Computed values

monoclinic TaVNb<sub>2</sub>O<sub>10</sub> (space group #6) / DFT-PBE / excess enthalpy over a mechanical mixture of Pmc21 TaNbO<sub>5</sub> and Pmc21 VNbO<sub>5</sub>: 3.774 meV per atom